Calculated properties

Formula & Space group & Case & Functional & Remark & Result \\
\hline
Sr$_{2}$CN$_{2}$F$_{2}$ & P$\bar{3}$m1 & (11$\bar{2}$0) facet, 8.0 Å film & r2SCAN+D4 & - & surface energy σ 0.7 J m⁻² \\
Co$_{4}$Ni & C2/m & (1 0 0) facet, 10.6 Å film & vdW-DF2 & - & net magnetization 1.5 μB/atom \\
Ag$_{2}$CrGaF$_{8}$ & Cmmm & - & PET-OMat-S (machine-learned potential) & - & atomic volume 15 A^3/atom \\
orthorhombic VIr & - & - & HSE & - & density of electronic states g(E) within roughly 0.4 eV on either side of the Fermi level 0.188 states/eV per atom \\
Li$_{2}$PbGeSe$_{4}$ & I$\bar{4}$2m & (1 0 0) facet, 10.3 Å film & SevenNet-l3i5 (machine-learned potential) & - & surface energy σ 0.3 J m⁻² \\
TaSe$_{2}$ & - & sheet & r²SCAN & - & unit-cell edge length a 3.470 Å; z$_{max}$ − z$_{min}$ of the atomic positions 3.319 Å \\
Co$_{3}$Pd & I4/mmm & (1 0 0) facet, 7.2 Å film & HISS & doubtful: the run may have ended in a false, metastable or unconverged electronic or spin state & net magnetization 1.5 μB/atom \\
Ti$_{2}$Rh$_{9}$Cu & P4/mmm & neutral vacant Cu site (VCu), 48-atom cell, from the pure elements & GGA-PBEsol & - & E$_{form}$ 1.7 eV \\
211 MAX phase Ta$_{2}$AlC & - & - & OFR2 & - & density of electronic states g(E) within roughly 0.4 eV on either side of the Fermi level 0.309 states/eV per atom \\
K2HOBr & P21/m & (100) surface, 12.6 Å film & HISS+SOC & - & theoretical band gap E$_{g}$ 5.4 eV \\
PbSi$_{2}$Ge$_{2}$O$_{9}$ & Ama2 & - & r2SCAN0 & doubtful: it includes the strain energy of another functional's geometry & alloy formation enthalpy from the P$\bar{6}$c2 parent compounds PbSi$_{4}$O$_{9}$ and PbGe$_{4}$O$_{9}$ 26.45 meV atom⁻¹ \\
CrCo4 & I4/m & (001) surface, 5.2 Å film & r²SCAN & doubtful: the cells may be in different spin or electronic states, so their differences needn't come from the stated change & surface energy σ 2.5 J m⁻² \\
RuRh$_{2}$Co & P4/mmm & neutral vacant Rh site (VRh), 32-atom cell, from the pure elements & SevenNet-0 (machine-learned potential) & - & E$_{form}$ 1.3 eV \\
Ti$_{2}$NbMoSe$_{8}$ & Cm & - & r²SCAN & - & spin polarization around the Fermi energy 18.08 % \\
Pd$_{3}$InAs & P1 & substitutional Hg on the In site (HgIn) (site 1 of 2), 1 in 6 & rev-vdW-DF2 & - & density of electronic states g(E) within roughly 0.4 eV on either side of the Fermi level 0.398 states/eV per atom \\
CsCo$_{2}$Se$_{2}$ & I4/mmm & substitutional Zn on the Co site (ZnCo), 25% Zn & r2SCAN+rVV10 & - & density of electronic states g(E) within roughly 0.4 eV on either side of the Fermi level 0.261 states/eV per atom; spin polarization around the Fermi energy -99.65 %; total magnetization of the cell 7 μ_B; largest local magnetic moment (spin contribution) 2.169 μ_B \\